First-principles data

With r2SCAN, we obtain for V3GaN in Cmcm a plasma frequency of 2.11 eV, a √⟨v_F²⟩ of 2.06 ×10⁵ m/s, a ρ0 × λ of 24.9 ×10⁻¹⁶ Ω m², an ωp,min of 1.72 eV, an ωp,max of 2.41 eV and a ρλ product along the best axis of 19.7 ×10⁻¹⁶ Ω m².

Calculations on Nb2VCo3 in P63/mmc with r2SCAN yield a plasma frequency of 2.76 eV, a √⟨v_F²⟩ of 2.02 ×10⁵ m/s, a ρ0 × λ of 14.4 ×10⁻¹⁶ Ω m², an ωp,min of 2.62 eV, an ωp,max of 3.02 eV and a ρλ product along the best axis of 12.6 ×10⁻¹⁶ Ω m².

Calculations on LaMgAg4In2 in R-3m with r2SCAN yield a plasma frequency of 5.04 eV, a √⟨v_F²⟩ of 6.66 ×10⁵ m/s, a ρ0 × λ of 14.0 ×10⁻¹⁶ Ω m², an ωp,min of 4.42 eV, an ωp,max of 5.33 eV and a ρλ product along the best axis of 13.2 ×10⁻¹⁶ Ω m².

Calculations on LaPdSi2 in Cmcm with r2SCAN yield a plasma frequency of 4.42 eV, a √⟨v_F²⟩ of 6.30 ×10⁵ m/s, a ρ0 × λ of 17.0 ×10⁻¹⁶ Ω m², an ωp,min of 3.42 eV, an ωp,max of 4.91 eV and a ρλ product along the best axis of 14.3 ×10⁻¹⁶ Ω m².